Simulation summary

According to DFT-HSE06, F on O's site next to interstitial H in β-Ga2O3 [C2/m] (in its lowest form at each charge) (remark: the pair may not be bound; not checked against measurements) has a relaxation volume ΔV_rel of the +2 charge state, Fermi energy at the valence band edge of 4.3 Å^3, a trace of the relaxation volume tensor for q = +2, E_F at the CBM of 19.1 Å^3, a gradient of formation energy against tensile biaxial strain, (001) plane, charge +2, p-type limit (E_F at VBM) of -73 meV/% and a dE_f/dε (uniaxial stress ∥ [100], tensile ε > 0, q = +2, E_F = E_VBM) of -2 meV/%.
At the DD-r2SCAN level, a vacancy on the Ge sublattice in alpha-quartz GeO2 [P3_121, No. 152] (in its lowest form at each charge) (remark: depends on the cell's size; not checked against measurements) shows a relaxation volume ΔV_rel of the -2 charge state, Fermi energy at the valence band edge of -37.3 Å^3, a trace of the relaxation volume tensor for q = -2, E_F at the CBM of -52.4 Å^3, a gradient of formation energy against tensile biaxial strain, (001) plane, charge -2, p-type limit (E_F at VBM) of 192 meV/%, a lowest slope of formation energy vs. tensile strain among defect orientations, uniaxial stress along [100], charge -2, Fermi level at the valence band maximum of -67 meV/% and a strain coefficient of the formation energy (tension positive) for uniaxial loading along [100] with free lateral relaxation, most positive over orientations, charge -2, Fermi level at E_V of 179 meV/%.
At the DD-r2SCAN level, substitutional Cu on the Ti site in anatase (TiO2) (in its lowest form at each charge) (remark: not checked against measurements) shows a relaxation volume ΔV_rel of the -1 charge state, Fermi energy at the valence band edge of -1.2 Å^3 and a trace of the relaxation volume tensor for q = -1, E_F at the CBM of -1.0 Å^3.
At the DFT-r2SCAN level, an Y interstitial in YSi [Cmcm, No. 63] shows a defect relaxation volume (192-site supercell) of 25.7 Å^3, a minimum interatomic distance between the defect atom and Y of 2.63 Å and a QTAIM charge of the Y defect atom of 0.64 e.
According to DFT-HSE06, substitutional Ru on the Al site in α-Al2O3 [R-3c, No. 167] (in its lowest form at each charge) (remark: not checked against measurements) has a relaxation volume ΔV_rel of the -1 charge state, Fermi energy at the valence band edge of 7.9 Å^3, a trace of the relaxation volume tensor for q = -1, E_F at the CBM of -0.3 Å^3, a gradient of formation energy against tensile biaxial strain, (001) plane, charge -1, p-type limit (E_F at VBM) of -277 meV/% and a dE_f/dε (uniaxial stress ∥ [100], tensile ε > 0, q = -1, E_F = E_VBM) of -97 meV/%.
According to DFT-r2SCAN, He_i migration in NiSi [Pnma, No. 62] (on the way He takes a site of Si and pushes that atom out, at the highest saddle for diffusion in three dimensions, He next to 2 Ni and 1 Si, host Si displaced off the lattice sites) (remark: rough, from a coarse k-mesh) has a V_rel of 12.6 Å^3.
At the DFT-r2SCAN level, a pair made of substitutional Al on the Hf site and a vacancy on the O sublattice in ordered Hf0.5Zr0.5O2 [Pc, No. 7] (an ordered alloy, in its lowest form at each charge) (remark: not checked against measurements) shows a relaxation volume ΔV_rel of the +1 charge state, Fermi energy at the valence band edge of -0.1 Å^3, a trace of the relaxation volume tensor for q = +1, E_F at the CBM of 1.9 Å^3, a gradient of formation energy against tensile biaxial strain, (001) plane, charge +1, p-type limit (E_F at VBM) of 26 meV/% and a dE_f/dε (uniaxial stress ∥ [100], tensile ε > 0, q = +1, E_F = E_VBM) of -14 meV/%.
According to HSEsol, a pair made of substitutional F on the O site and a vacancy on the Mg sublattice in rock-salt MgO (in its lowest form at each charge) (remark: not checked against measurements) has a relaxation volume ΔV_rel of the -1 charge state, Fermi energy at the valence band edge of 2.4 Å^3, a trace of the relaxation volume tensor for q = -1, E_F at the CBM of -7.8 Å^3, a lowest (most negative or least positive) strain derivative of the formation energy among defect orientations, (001) biaxial tension, charge state -1, Fermi level at the valence band maximum of -59 meV/%, an upper bound over defect orientations of the formation energy change per unit tensile biaxial strain in the (001) plane, charge -1, Fermi level at VBM of -24 meV/%, a lowest slope of formation energy vs. tensile strain among defect orientations, uniaxial stress along [110], charge -1, Fermi level at the valence band maximum of -28 meV/% and a strain coefficient of the formation energy (tension positive) for uniaxial loading along [110] with free lateral relaxation, most positive over orientations, charge -1, Fermi level at E_V of -11 meV/%.
According to DFT-r2SCAN, Al vacancy in Re2Al [I4/mmm] has a defect relaxation volume (96-site supercell) of -2.7 Å^3.
According to DFT-r2SCAN, substitutional vanadium in bcc W (remark: the same calculation in PBEsol missed its lab check) has a V_rel of -2.6 Å^3, a slope of the defect formation energy versus biaxial strain in the (110) plane (tensile positive) of 62 meV/% and a dE_f/dε (uniaxial stress ∥ [100], tensile ε > 0) of 24 meV/%.
At the DFT-r2SCAN level, off-center H on the Al site in TiAl3 [I4/mmm, No. 139] (the 4d Al site, D022 structure) shows a defect relaxation volume (256-site supercell) of -2.5 Å^3, a minimum interatomic distance between the defect atom and Ti of 2.00 Å, an off-centre displacement of the H defect atom from its site of 1.42 Å and a QTAIM charge of the H defect atom of -0.79 e.
At the DFT-r2SCAN level, one F atom captured by the Si monovacancy in TiSi2 [Fddd, No. 70] (F next to 2 Ti and 1 Si) (remark: rough, from a coarse k-mesh) shows a V_rel of 1.2 Å^3.
At the DD-r2SCAN level, substitutional Sc on the Hf site in o-HfO2 [Pca2_1, No. 29] (in its lowest form at each charge) (remark: not checked against measurements) shows a relaxation volume ΔV_rel of the -1 charge state, Fermi energy at the valence band edge of 1.0 Å^3, a trace of the relaxation volume tensor for q = -1, E_F at the CBM of -0.8 Å^3, a gradient of formation energy against tensile biaxial strain, (001) plane, charge -1, p-type limit (E_F at VBM) of -8 meV/% and a dE_f/dε (uniaxial stress ∥ [100], tensile ε > 0, q = -1, E_F = E_VBM) of 20 meV/%.
At the DFT-HSE06 level, Fe on Ga's site in wurtzite GaN [P63mc] (in its lowest form at each charge) (remark: not checked against measurements) shows a defect relaxation volume for q = 0 of 1.0 Å^3, a slope of the defect formation energy versus biaxial strain in the (001) plane (tensile positive) for charge state 0 of -22 meV/% and a ∂E_form/∂ε for [100] uniaxial loading with free lateral relaxation, tensile strain positive, charge 0 of -8 meV/%.
According to DFT-r2SCAN, a pair made of substitutional Zn on the Al site and a vacancy on the N sublattice in 2H-AlN (in its lowest form at each charge) (remark: not checked against measurements) has a relaxation volume ΔV_rel of the +2 charge state, Fermi energy at the valence band edge of 10.3 Å^3, a trace of the relaxation volume tensor for q = +2, E_F at the CBM of 23.8 Å^3, a gradient of formation energy against tensile biaxial strain, (001) plane, charge +2, p-type limit (E_F at VBM) of -34 meV/%, a lowest slope of formation energy vs. tensile strain among defect orientations, uniaxial stress along [100], charge +2, Fermi level at the valence band maximum of -26 meV/% and a strain coefficient of the formation energy (tension positive) for uniaxial loading along [100] with free lateral relaxation, most positive over orientations, charge +2, Fermi level at E_V of -5 meV/%.
At the DD-r2SCAN level, Fe on Si's site in 3C-SiC [F-43m] (in its lowest form at each charge) (remark: not checked against measurements) shows a defect relaxation volume for q = 0 of 3.3 Å^3, a slope of the defect formation energy versus biaxial strain in the (001) plane (tensile positive) for charge state 0 of -66 meV/%, a strain derivative of the defect formation energy for uniaxial stress along [110] (tensile strain positive), charge state 0, minimum over defect orientations of -58 meV/% and a dE_f/dε for uniaxial stress ∥ [110] (ε > 0 in tension, q = 0, max. over orientations) of -12 meV/%.
At the DFT-HSE06 level, a pair made of substitutional N on the O site and a vacancy on the O sublattice in monoclinic ZrO2 [P2_1/c, No. 14] (in the lowest form on its migration path) (remark: a rival form or path lies close; not checked against measurements) shows a relaxation volume ΔV_rel of the +1 charge state, Fermi energy at the valence band edge of 0.6 Å^3 and a trace of the relaxation volume tensor for q = +1, E_F at the CBM of 0.0 Å^3.
At the DFT-HSE06 level, a Br interstitial defect in diamond (C) (in the lowest form on its migration path) (remark: depends on the cell's size; the same calculation in r2SCAN missed its lab check) shows a relaxation volume ΔV_rel of the -1 charge state, Fermi energy at the valence band edge of 24.9 Å^3 and a trace of the relaxation volume tensor for q = -1, E_F at the CBM of 24.0 Å^3.
According to DFT-HSE06, a pair made of substitutional N on the O site and substitutional N on the O site in wurtzite ZnO [P6_3mc, No. 186] (in its lowest form at each charge) (remark: the pair may not be bound; not checked against measurements) has a relaxation volume ΔV_rel of the -2 charge state, Fermi energy at the valence band edge of 2.7 Å^3, a trace of the relaxation volume tensor for q = -2, E_F at the CBM of -2.5 Å^3, a gradient of formation energy against tensile biaxial strain, (001) plane, charge -2, p-type limit (E_F at VBM) of -9 meV/%, a lowest slope of formation energy vs. tensile strain among defect orientations, uniaxial stress along [100], charge -2, Fermi level at the valence band maximum of -9 meV/% and a strain coefficient of the formation energy (tension positive) for uniaxial loading along [100] with free lateral relaxation, most positive over orientations, charge -2, Fermi level at E_V of 1 meV/%.
At the RPBE level, substitutional Si on the N site in cubic ZrN (remark: not checked against measurements) shows a V_rel of 14.6 Å^3, a slope of the defect formation energy versus biaxial strain in the (001) plane (tensile positive) of -339 meV/% and a dE_f/dε (uniaxial stress ∥ [100], tensile ε > 0) of -139 meV/%.
According to DFT-r2SCAN, a pair made of substitutional Si on the In site and a vacancy on the O sublattice in bixbyite In2O3 (in its lowest form at each charge) (remark: not checked against measurements) has a relaxation volume ΔV_rel of the +3 charge state, Fermi energy at the valence band edge of -3.3 Å^3, a trace of the relaxation volume tensor for q = +3, E_F at the CBM of 12.9 Å^3, a lowest (most negative or least positive) strain derivative of the formation energy among defect orientations, (001) biaxial tension, charge state +3, Fermi level at the valence band maximum of 4 meV/%, an upper bound over defect orientations of the formation energy change per unit tensile biaxial strain in the (001) plane, charge +3, Fermi level at VBM of 60 meV/%, a lowest slope of formation energy vs. tensile strain among defect orientations, uniaxial stress along [110], charge +3, Fermi level at the valence band maximum of -50 meV/% and a strain coefficient of the formation energy (tension positive) for uniaxial loading along [110] with free lateral relaxation, most positive over orientations, charge +3, Fermi level at E_V of 81 meV/%.
At the DFT-HSE06 level, a pair made of a H interstitial defect and an O interstitial in ZnGaInO4 [P2/m, No. 10] (with its cations ordered, in its lowest form at each charge) (remark: not checked against measurements) shows a relaxation volume ΔV_rel of the +1 charge state, Fermi energy at the valence band edge of 15.9 Å^3, a trace of the relaxation volume tensor for q = +1, E_F at the CBM of 19.6 Å^3, a gradient of formation energy against tensile biaxial strain, (001) plane, charge +1, p-type limit (E_F at VBM) of 4 meV/% and a dE_f/dε (uniaxial stress ∥ [100], tensile ε > 0, q = +1, E_F = E_VBM) of -38 meV/%.
According to DFT-PBEsol, Ga on Al's site in Al [Fm-3m] (remark: this method missed its lab check) has a V_rel of 0.7 Å^3, a slope of the defect formation energy versus biaxial strain in the (111) plane (tensile positive) of -4 meV/% and a dE_f/dε (uniaxial stress ∥ [100], tensile ε > 0) of -1 meV/%.
According to DFT-HSE06, a Ni interstitial defect in diamond-cubic Ge [Fd-3m, No. 227] (in its lowest form at each charge) has a defect relaxation volume for q = 0 of 6.8 Å^3, a slope of the defect formation energy versus biaxial strain in the (001) plane (tensile positive) for charge state 0 of -40 meV/%, a strain derivative of the defect formation energy for uniaxial stress along [110] (tensile strain positive), charge state 0, minimum over defect orientations of -28 meV/% and a dE_f/dε for uniaxial stress ∥ [110] (ε > 0 in tension, q = 0, max. over orientations) of -11 meV/%.
According to DFT-r2SCAN, Sb on Hf's site in HfSiO4 [I41/amd] (in its lowest form at each charge) (remark: not checked against measurements) has a relaxation volume ΔV_rel of the +1 charge state, Fermi energy at the valence band edge of -4.0 Å^3, a trace of the relaxation volume tensor for q = +1, E_F at the CBM of 0.0 Å^3, a gradient of formation energy against tensile biaxial strain, (001) plane, charge +1, p-type limit (E_F at VBM) of 113 meV/% and a dE_f/dε (uniaxial stress ∥ [100], tensile ε > 0, q = +1, E_F = E_VBM) of 54 meV/%.
At the HSEsol level, a pair made of an O interstitial and an O interstitial in quartz (SiO2) [P3_221, No. 154] (in its lowest form at each charge) (remark: depends on the cell's size; not checked against measurements) shows a defect relaxation volume for q = 0 of 44.6 Å^3.
At the DFT-PBEsol level, N on Si's site in B20 CoSi [P213] (remark: not checked against measurements) shows a V_rel of 0.1 Å^3, a local magnetic moment on the solute atom of 0.0 μ_B, a defect-induced change in total magnetic moment of 0.0 μ_B, a slope of the defect formation energy versus biaxial strain in the (001) plane (tensile positive) of -2 meV/% and a dE_f/dε (uniaxial stress ∥ [100], tensile ε > 0) of -1 meV/%.
According to DD-r2SCAN, substitutional F on the O site in A-La2O3 (in its lowest form at each charge) (remark: not checked against measurements) has a relaxation volume ΔV_rel of the -1 charge state, Fermi energy at the valence band edge of 6.4 Å^3 and a trace of the relaxation volume tensor for q = -1, E_F at the CBM of 6.0 Å^3.
At the DFT-r2SCAN level, N on Si's site next to interstitial C in diamond cubic Si [Fd-3m] (in its lowest form at each charge) shows a relaxation volume ΔV_rel of the -1 charge state, Fermi energy at the valence band edge of -22.7 Å^3, a trace of the relaxation volume tensor for q = -1, E_F at the CBM of -19.8 Å^3, a lowest (most negative or least positive) strain derivative of the formation energy among defect orientations, (001) biaxial tension, charge state -1, Fermi level at the valence band maximum of 81 meV/%, an upper bound over defect orientations of the formation energy change per unit tensile biaxial strain in the (001) plane, charge -1, Fermi level at VBM of 345 meV/%, a lowest slope of formation energy vs. tensile strain among defect orientations, uniaxial stress along [110], charge -1, Fermi level at the valence band maximum of 19 meV/% and a strain coefficient of the formation energy (tension positive) for uniaxial loading along [110] with free lateral relaxation, most positive over orientations, charge -1, Fermi level at E_V of 214 meV/%.
At the DFT-r2SCAN level, substitutional Cd in face-centered cubic Au (remark: the same calculation in PBEsol missed its lab check) shows a V_rel of 1.8 Å^3, a slope of the defect formation energy versus biaxial strain in the (111) plane (tensile positive) of -9 meV/% and a dE_f/dε (uniaxial stress ∥ [100], tensile ε > 0) of -1 meV/%.
At the DFT-HSE06 level, substitutional As on the N site in beta-Si3N4 [P6_3/m, No. 176] (in its lowest form at each charge) (remark: not checked against measurements) shows a defect relaxation volume for q = 0 of 12.5 Å^3, a slope of the defect formation energy versus biaxial strain in the (001) plane (tensile positive) for charge state 0 of -283 meV/%, a strain derivative of the defect formation energy for uniaxial stress along [100] (tensile strain positive), charge state 0, minimum over defect orientations of -220 meV/% and a dE_f/dε for uniaxial stress ∥ [100] (ε > 0 in tension, q = 0, max. over orientations) of 81 meV/%.
According to DFT-HSE06, a C interstitial defect in zinc-blende Si0.5Ge0.5 (an ordered alloy, in the lowest form on its migration path) (remark: not checked against measurements) has a defect relaxation volume for q = 0 of 9.3 Å^3.